Calculated properties

When RP-structured Ca4Sn3O10 (zero-stress P21/c geometry, axes as in the high-symmetry RP parent cell, a ≤ b) is calculated with DFT (LDA) (remark: this method missed its lab check; the Ruddlesden-Popper cell can't hold tilts that may lower it), the lattice constant a is 3.938 Å, the lattice constant b is 3.938 Å, the lattice constant c is 27.312 Å and the volume per formula unit is 211.60 Å³. When HfO2:Al,Ti (antipolar Pbca, Al = 12.5% of cations, Ti = 6.25% of cations, compensating V_O = 3.12% of O sites) (stress-free, Hf26Al4Ti2O62 SQS supercell, one configuration) is calculated with r²SCAN+rVV10, the mean Bader charge of Al is 2.59 e, the mean Bader charge of Hf is 2.72 e, the mean Bader charge of Ti is 2.35 e and the mean Bader charge of O is -1.38 e. We ran LAK on r²SCAN geometries on an O atom (bonded to 1 In and 2 Zn at 1.91 to 2.07 Å) in a-InGaZnO (In:Ga:Zn = 1:3:6) (no defects, quench #4) (remark: such values missed their lab check; a learned potential made the glass) and found that its quadrupole coupling C_Q of ¹⁷O is 4.38 MHz. When the reaction CCCCC* → CCCC* + C* on Al/Ir-terminated IrAl(110) is calculated with optB88-vdW//rev-vdW-DF2 (remark: not checked against measurements), the reaction energy (each species adsorbed separately) is 0.47 eV. We ran harmonic transition-state theory on r²SCAN+rVV10//rev-vdW-DF2 on CH3C(CH2)N(ads) → CH3C(CH)N(ads) + H(ads) on the Mo(110) surface (remark: the same calculation in rev-vdW-DF2 missed its lab check on barriers) and found that its log10 of the forward rate constant in s⁻¹ (200 °C) is 9.3, its log10 of the forward rate constant in s⁻¹ (300 °C) is 10.0, its log10 of the forward rate constant in s⁻¹ (400 °C) is 10.5 and its log10 of the backward rate constant in s⁻¹ (300 °C, per site at unit coverages) is 4.8. When gaseous CrCp (name: (cyclopentadienyl)chromium) is calculated with r²SCAN-D4//ωB97X-D3(BJ) (remark: not checked against measurements), the vertical electron affinity is 1.06 eV, the adiabatic electron affinity is 1.11 eV and the anion vertical detachment energy is 1.26 eV. When a Zn atom (bonded to 5 O at 2.01 to 2.17 Å) in a-InGaZnO (In:Ga:Zn = 1:1:2) (no defects, quench #1) is calculated with DFT-r2SCAN (remark: such values missed their lab check; a learned potential made the glass; the sign means little, as η is near 1), the quadrupole coupling C_Q of ⁶⁷Zn is -16.9 MHz and the field-gradient asymmetry η is 0.91. We ran ωB97X-D3(BJ) on the gas-phase reaction HN(CH3)2 + Si(OCH3)(OSiH3)3 → CH3OH + Si(OSiH3)3(N(CH3)2) (second reactant: a molecular model of a methoxy group; surface modeled: silica) and found that its transition-state entropy at 298 K and 1 bar (relative to the separated reactants, singlet path, step 1 of 2) is -242.1 J/(mol K) and its zero-point contribution to the transition-state enthalpy (relative to the separated reactants, singlet path, step 1 of 2) is 13.6 kJ/mol. We ran DFT-r2SCAN on an O atom (bonded to 3 In and 1 Zn; 2.58 Å from the defect) at an O vacancy holding two H (charge +2; as one H on metal and a hydroxyl; the missing O was bonded to 1 In, 1 Ga and 1 Zn; nearest metals Zn at 1.7 Å, Ga at 2.0 Å, In at 2.8 Å, Zn at 3.3 Å and Zn at 3.3 Å) in a-InGaZnO (In:Ga:Zn = 5:1:6) (remark: not checked against measurements; a learned potential made the glass; without the cell's charged background, about 0.2 eV higher per unit of positive charge; with the core hole its sign may differ) and found that its initial-state O 1s binding-energy shift (relative to its element's mean in the defect-free film) is 0.88 eV and its initial-state O 1s binding-energy shift (relative to the same atom without the defect) is 0.21 eV. When LaPdGa6 [P4/mmm] (r2SCAN-optimized geometry) is calculated with r²SCAN + SOC + Boltzmann transport with a constant mean free path (remark: the same calculation in r2SCAN missed its lab check; so anisotropic that a polycrystal's value can lie far from the mean), the ordinary weak-field Hall coefficient at 295 K (negative if electron-like) (field along a) is 8.45 ×10⁻¹⁰ m³/C, the ordinary weak-field Hall coefficient at 295 K (negative if electron-like) (field along c) is 3.46 ×10⁻¹⁰ m³/C and the ordinary weak-field Hall coefficient at 295 K (negative if electron-like) (averaged over directions) is 6.79 ×10⁻¹⁰ m³/C. We ran DD-PBE0 on HSE06 geometries on a vacancy of O next to a vacancy of O in HfSiO4 [I41/amd] (charge -3, spin 1/2, about C1 symmetry, nucleus: Hf with 6 O at 2.19 to 2.68 Å and 1 Hf at 3.06 Å, with the most spin) (remark: hardly checked against measurements for such a metal; the orbital term is left out, and may be large; the isotropic part lacks core polarization) and found that its isotropic ¹⁷⁷Hf hyperfine coupling a is -40.1 MHz and its axial ¹⁷⁷Hf hyperfine coupling b (A∥ = a + 2b) is -10.2 MHz. We ran DFT-r2SCAN on an O atom (bonded to 1 In, 1 Ga and 1 Zn; 2.86 Å from the defect) at an O vacancy holding one H (charge -1; as H on metal; the missing O was bonded to 1 In and 2 Ga; nearest metals Ga at 1.6 Å, In at 2.1 Å, Ga at 2.5 Å, Zn at 3.4 Å and In at 3.5 Å) in low-density amorphous InGaZnO4 (5.53 g/cm³) (remark: such values missed their lab check; a learned potential made the glass; metals trap two of the electrons, and in HSE06 such forms are almost never as stable as charge +1; includes a lasting rearrangement of the glass) and found that its quadrupole coupling C_Q of ¹⁷O is 5.18 MHz and its field-gradient asymmetry η is 0.68. When the reaction Ru(dmbd)(CO)3* → Ru(CH3C(CH)C(CH2)CH3)(CO)3* + H* on Ru(0001) precovered with 5.0 O per nm² (1.59 nm² cell, dmbd: 2,3-dimethylbutadiene) is calculated with harmonic transition-state theory on RPBE//rev-vdW-DF2 (remark: may be too fast, as any rise to the separated fragments isn't counted), the log10 of the forward rate constant in s⁻¹ (200 °C) is 1.7, the log10 of the forward rate constant in s⁻¹ (300 °C) is 3.7, the log10 of the forward rate constant in s⁻¹ (400 °C) is 5.2 and the log10 of the reaction probability per collision from the gas (300 °C, if the layer doesn't block it) is -15.1. When HNMe2 adsorbed on amorphous SiO2 with 2.1 OSiMe3 and 2.1 OH per nm² (coverage 0.69 per nm², intact) is calculated with HSE06-D3//r²SCAN+rVV10 (remark: not checked against measurements; distant slab atoms move, so it may depend on the cell's size; one small patch, and a learned potential made the glass; the surface is metastable, as it has a lower form), the adsorption energy (negative if bound) is -0.86 eV. When S on Al's site in B2 RuAl [Pm-3m] is calculated with RPBE (remark: not checked against measurements), the relaxation volume is -2.5 Å³, the slope of the formation energy with tensile biaxial strain in the (001) plane is 33 meV/% and the slope of the formation energy with tensile strain under uniaxial stress along [100] is 11 meV/%. When CHCH2CH2C(ads) → CCH2CH2C(ads) + H(ads) on the Ir(111) surface is calculated with rev-vdW-DF2 (remark: the saddle has no imaginary mode on a rigid slab), the C-H distance in the transition state (breaking bond) is 1.31 Å, the net Bader charge on the adsorbate in the transition state is -0.44 e and the zero-point correction to the forward barrier is -0.10 eV.